DFT results

MoTaN₂ (#164)
functional: MACE-MPA-0 (machine-learned potential)
heat of formation: -0.7 eV/atom